Formula & Case & Theory & Remark & Result \\
\hline
amorphous SiO₂ with a surface Si-CH₃ density of 4.1 nm⁻² & surface Si atom (bonded to 2 O and C, and to O of the adsorbate; 1.8 Å below the adsorbate-free surface's top heavy atom) beside reacted butanal (turned into C5H11O (with CH3 from the slab, on Si)), coverage = 0.69/nm2 & r2SCAN ΔSCF on r2SCAN+rVV10 geometries & its lab check passed, but had no case like this; one small patch, and a learned potential made the glass; other products may be lower & BE(Si 2p3/2) relative to E_vac of the surface prior to adsorption (single-line experimental calibration) 106.98 eV; Si 2p3/2 core-level shift with respect to the substrate line -1.11 eV; Si 2p3/2 initial-state shift vs. the substrate line -0.97 eV; Si 2p3/2 final-state shift vs. the substrate line -0.14 eV \\
bare NiSi(010), in the setting Pnma, whose b is the shortest axis & Si atom (in ClSi; bonded to Cl, and to Ni and 2 Si of the surface) of reacted SiCl2 (split into ClSi (on Ni and Si) and Cl (on Si)), coverage 0.89 per nm² & r2SCAN ΔSCF on r2SCAN+rVV10 geometries & its lab check passed, but had no case like this; the thin slab distorts; the surface is metastable, as it has a lower form; other products may be lower & Si 2p3/2 core-electron binding energy (CEBE) from EF on a scale anchored to one measured line 99.75 eV; Si 2p3/2 core-level shift with respect to the substrate line 0.18 eV; Si 2p3/2 initial-state shift vs. the substrate line 0.21 eV; Si 2p3/2 final-state shift vs. the substrate line -0.03 eV \\
clean Si(100)-p(2×2) with buckled dimers & surface Si atom (bonded to 3 Si, and to C of the adsorbate; 0.4 Å below the adsorbate-free surface's top heavy atom; one of 4 alike) beside intact adsorbed hexafluorobutadiene, coverage = 0.85/nm2 & HSE06 ΔSCF on r2SCAN+rVV10 geometries & its lab check passed, but had no case like this & BE(Si 2p3/2) relative to E_vac of the surface prior to adsorption (single-line experimental calibration) 104.35 eV; Si 2p3/2 core-level shift with respect to the substrate line 0.05 eV \\
bare, unpassivated (001) surface of the C54 polymorph of TiSi₂ & surface Si atom (bonded to Si and 4 Ti, and to Hf of the adsorbate; 0.2 Å below the adsorbate-free surface's top heavy atom; one of 2 alike) beside intact adsorbed HfCl4, coverage = 0.64/nm2 & r2SCAN ΔSCF on r2SCAN+rVV10 geometries & its lab check passed, but had no case like this; the thin slab distorts; the surface is metastable, as it has a lower form; partly dissociated, with a bond stretched by over 18% & Si 2p3/2 core-electron binding energy (CEBE) from EF on a scale anchored to one measured line 98.81 eV; Si 2p3/2 core-level shift with respect to the substrate line -0.17 eV; Si 2p3/2 initial-state shift vs. the substrate line -0.14 eV; Si 2p3/2 final-state shift vs. the substrate line -0.03 eV \\
Si-terminated bare CoSi₂(111) surface (outermost trilayer Si-Co-Si) & surface Si atom (bonded to 3 Co and 2 Si, and to N and Sn of the adsorbate; 0.1 Å above the adsorbate-free surface's top heavy atom) beside intact adsorbed Sn(NMe2)4, coverage = 0.91/nm2 & RPBE ΔSCF on r2SCAN+rVV10 geometries & its lab check passed, but had no case like this; partly dissociated, with a bond stretched by over 18%; at best metastable, as a reacted form is lower & Si 2p3/2 core-electron binding energy (CEBE) from EF on a scale anchored to one measured line 99.60 eV; Si 2p3/2 core-level shift with respect to the substrate line 0.10 eV \\